Simulation summary

hybrid DFT (HSE06) predicts that InBSb2 (P-4m2) (remark: without LO-TO splitting) has a highest zone-center phonon of 523 cm-1.
r2SCAN+D3(BJ)-ATM gives CaSr3S4 (P4/mmm) (+3% biaxial strain in the (100) plane) (remark: without LO-TO splitting) a highest zone-center phonon of 263 cm-1.